Calculations on Mg2AsI (R3m) with vdW-DF yield a V/N of 34.0 Å^3/atom. With PW91, we obtain for GeSn7 (P-43m) a V/N of 35.1 Å^3/atom. With PET-MAD-S 1.6 (machine-learned potential), we obtain for ordered Hf0.5Zr0.5N (P-6m2) a V/N of 11.8 Å^3/atom. With DFT-PBE, we obtain for HfAg5 (F-43m) (at 10 GPa) a V/N of 17.3 Å^3/atom. Calculations on ordered Zr0.5Ti0.5C (P4/mmm) with SevenNet-l3i5 (machine-learned potential) yield a V/N of 11.8 Å^3/atom. With DFT-PBEsol, we obtain for InNaO (P4/mmm) (+2.25% biaxial strain in the (110) plane) a V/N of 17.1 Å^3/atom. Calculations on InBPAs (R3m) with revPBE+D3 yield a V/N of 19.2 Å^3/atom. Calculations on KLiNb2Se4 (P-3m1) (+2% uniaxial strain along [11-20]) with DFT-PBEsol yield a V/N of 20.1 Å^3/atom. With r2SCAN+SOC, we obtain for MgZrCSe (P3m1) a V/N of 22.1 Å^3/atom. Calculations on ordered Hf0.75Zr0.25O2 (Pmm2) with DFT-PBEsol yield a V/N of 11.0 Å^3/atom. Calculations on NaLiTa2O6 (R3) (-3% biaxial strain in the (10-10) plane) with DFT-PBE yield a V/N of 11.2 Å^3/atom. With PET-OMat-S+D3(BJ) (machine-learned potential), we obtain for Cd2AsBr (P3m1) a V/N of 31.1 Å^3/atom.